First-principles data

crystal & space group & theory & remark & result \\
\hline
Ni$_{4}$SrO$_{8}$ & R-3m & r2SCAN+U with independent particles and r2SCAN+U's gap, where absorption reaches 1 per μm & 0.71 eV above the gap & absorption onset (α = 1 μm⁻¹) 1.24 eV \\
Sb$_{3}$AsS$_{6}$ & Pmc2$_{1}$ & r2SCAN+rVV10 with independent particles and HSE06's gap, where absorption reaches 1 per μm & by direct transitions alone, 0.19 eV above the indirect gap & absorption onset (α = 1 μm⁻¹) 1.64 eV \\
KSr2TaO5 & I4/mcm & an independent-particle absorption spectrum (r2SCAN, shifted to HSE06's gap) & - & absorption onset (α = 1 μm⁻¹) 3.76 eV; independent-particle birefringence Δn in the long-wavelength limit 0.040; spread in the absorption edge across light polarizations 0.03 eV; long-wavelength refractive index (IPA) 1.83; independent-particle electronic dielectric constant 3.37; α at λ = 589 nm 0.00 per μm \\
tetragonal Cr$_{2}$CuO$_{4}$ & I4$_{1}$/amd & r2SCAN+U with independent particles and r2SCAN+U's gap, where absorption reaches 1 per μm & by direct transitions alone, 0.17 eV above the indirect gap & absorption onset (α = 1 μm⁻¹) 0.68 eV \\